Calculated properties

According to r2SCAN on r2SCAN+rVV10 geometries, a Cl atom (in Cl2Si; bonded to Si; one of 2 alike) of reacted SiCl4 (split into Cl2Si (on O) and 2 × Cl (on Al)) on bare non-crystalline Al2O3 (at a coverage of 0.90/nm²) (remark: one small patch, and a learned potential made the glass; other products may be lower) has a Bader effective charge of chlorine in the ground state of -0.72 e, a Bader charge on Cl in the core-hole state, including the charge of the hole of 0.06 e, a ΔN_Bader of the adsorbate (core-hole state minus ground state, overestimates charge transfer) of 0.15 and a max–min spread in initial-state Cl 2p3/2 chemical shifts among like atoms of 0.15 eV. According to LAK ΔSCF on r2SCAN geometries, an O atom (neighbours Zn at 1.97 Å (which has 4 O), Zn at 2.04 Å (3 O), Zn at 2.07 Å (4 O), In at 2.13 Å (5 O); 2.78 Å from the defect) at an O vacancy (charge 0; the missing O was bonded to 1 Ga and 2 Zn; nearest metals Zn at 1.6 Å, Ga at 1.7 Å, Zn at 1.8 Å, Zn at 2.7 Å and Zn at 3.3 Å) in InGaZnO4 with an amorphous structure (remark: not checked against measurements; a learned potential made the glass) has an O 1s core-level binding energy shift relative to the O average in the defect-free film of 0.38 eV. According to ωB97M-V//ωB97X-D3(BJ), the gas-phase ion-pair formation e⁻ + AlEtCl → AlEt⁺ + Cl⁻ + e⁻ (remark: not checked against measurements) has a thermochemical onset at 0 K of 7.41 eV. According to DFT (r2SCAN), interstitial Sc in diamond cubic Si (Fd-3m) (net spin 1 μB at charge +2 and 2 μB at charge +1) (remark: the spin is unsure; from an extrapolated curve; such barriers missed their lab check, and real ones can be far lower) has a classical electron-capture energy barrier from the crossing of the configuration-coordinate curves, initial charge +2 of 1.27 eV and a height of the crossing point above the initial-state minimum in the configuration coordinate diagram, hole capture at q = +1 of 0.23 eV.